Computed values

Formula  Space group  System  measured  Method  Remark  Electron effective mass m* [m₀]
Mg₃Ag₂Se₄  P4̄3m  -  -  PBEsol  -  0.08
Mo2TeS3  Cm  -  -  LDA  doubtful  0.56
Na₂Mg₂CS  P4mm  -1.5% biaxial strain in the (001) plane  -  PBEsol  -  0.18
GeSn₅N₈  I4̄  -  -  r²SCAN  -  0.10
ScLiZr₂O₆  I4̄2m  -  -  PBEsol  doubtful  1.98
MgZn₄O₅  I4̄m2  -  -  LDA  -  0.17
NaInTe2  I4/mcm  at 1 GPa  -  PBE  -  0.23
Al₂TeSe  R3m  -  -  PBE+D3(BJ)  -  0.36
InScO3  R32  -  -  PBEsol  -  0.34
Mg2Zn3O5  Cm  -  -  mBJ  -  0.39
monoclinic WO₃  P2₁/c  -  electron mass 0.9 m_e (298 K, approximate value)  PBEsol  doubtful  0.44
Na4Br3Cl  Pm-3m  -  -  r²SCAN  -  0.35
InGa₂AlSe₄  P3m1  -1% biaxial strain in the (0001) plane  -  LDA  doubtful  0.44
SnPtS4  -  sheet, +2% uniaxial strain along a shortest lattice vector  -  PBEsol  -  0.52
Ga₃AlP₄  P3m1  on the lattice of Ga3AlAs4  -  PBEsol  -  0.09
In₂GaAl₃N₆  Cm  -0.8% uniaxial strain along [010]  -  PBEsol  -  0.19
alpha-quartz SiO₂  P3₂21  -1.2% biaxial strain in the (0001) plane  SiO2 (amorphous): electron mass 0.5 m_e (film, tunnelling effective mass, thermally grown thin oxide, Fowler-Nordheim tunnelling)  PBE  -  0.49
W2Mo2S5Se3  -  sheet, +3.6% uniaxial strain in its plane, at right angles to a shortest lattice vector, other dimensions held  -  MS2  -  0.37
Sr₂H₂ClBr  P4mm  -  -  rev-vdW-DF2  -  0.53
GeSiO4  Cc  +1% biaxial strain in the (100) plane  -  revTPSS  -  0.56
AlB₃N₂P₂  Amm2  -  -  GFN1-xTB (tight binding)  doubtful: it relaxed to a cell whose proportions differ from the given one's by over 8%  0.35
Mg₂ZnO₃  P3̄m1  +2% biaxial strain in the (0001) plane, other dimensions held  -  BLYP  -  0.32
MgCdSn₂O₆  R3  -2% biaxial strain in the (0001) plane  -  PBEsol  -  0.24
cubic RbCdF3  Pm-3m  +1.5% shear strain between [001] and [110]  -  PBEsol  -  0.42
NbVO5  Cm  +1.6% biaxial strain in the (001) plane, other dimensions held  -  rSCAN  doubtful  2.74
SnPt2S6  P-31m  -  -  rev-vdW-DF2  doubtful  0.84
MgCdS₂  R3m  -1% biaxial strain in the (0001) plane  -  PBEsol  -  0.19
rhombohedral double perovskite Ba₂BiTaO₆  -  +2% biaxial strain in the (0001) plane  -  LDA  -  0.49
Ga₃P₂As  Cc  -1% biaxial strain in the (001) plane  -  PBE  -  0.07
KSn₄P₃O₁₂  R3c  -2.4% biaxial strain in the (0001) plane  -  revTPSS  -  1.55
HfZrO₄  P4/mmm  -  -  mBJ  -  1.18
grattarolaite (Fe₃PO₇)  -  +2.4% biaxial strain in the (0001) plane, other dimensions held  -  LDA+U  not the ground state; doubtful  2.78